4H-SiC (P63mc), interstitial Fe, 4H polytype, neutral, 2 unpaired electrons, averaged over directions | PBEsol (partly with r²SCAN force constants) + T-matrix and Boltzmann transport (remark: the same calculation in r2SCAN missed its lab check; leaves out scattering by the defect's spin or reorientation; rough, as it's largely extrapolated to long waves; from a small supercell, whose images affect the defect strongly; rough, as its distortion may be an artifact of one k-point) | lattice thermal conductivity at 300 K for a defect concentration of 1 × 10²¹ cm⁻³ 58.6 W/m-K